Simulation summary

Compound & Space group & System & Method & Remark & Overall reaction energy per atom removed [eV] \\
\hline
ZrF$_4$ in amorphous form & - & reaction Zr* + 4 F* + HNMe2(g) → Zr vacancy + ZrF3(NMe2)(g) + HF(g) at a top Zr atom (originally bonded to 6 F), surface unit cell of 1.39 nm² & r²SCAN+rVV10 & this method missed its lab check on which materials etch; one site of one small amorphous model & 4.10 \\
fivefold-coordinated site on the α-AlF$_3$ (01$\bar{1}$2) surface & - & reaction Al* + 3 F* + 3 CH3COOH(g) → Al vacancy + Al(CH3COO)3(g) + 3 HF(g) at a top Al atom (originally bonded to 5 F), surface unit cell of 1.92 nm² & r²SCAN+rVV10 & this method missed its lab check on which materials etch & 5.25 \\
(10$\bar{1}$0) facet of LaCl$_3$ & - & reaction La* + 3 Cl* + 3 iPrOH(g) → La vacancy + La(OiPr)3(g) + 3 HCl(g) at a top La atom (originally bonded to 8 Cl), surface unit cell of 1.96 nm² & RPBE//r²SCAN+rVV10 & r2SCAN+rVV10 missed its lab check on which materials etch & 4.03 \\
bulk solid GaF$_3$ & R-3c & etch reaction GaF3(s) + N2H4(g) → GaF3(N2H4)(g) & HSE06-D3(BJ)//r²SCAN+rVV10 & only r2SCAN+rVV10 has a lab check's verdict & 0.84 \\